According to r2SCAN, Rb3K(O2)4 in I-42m has a heat of formation of -0.89 eV/atom.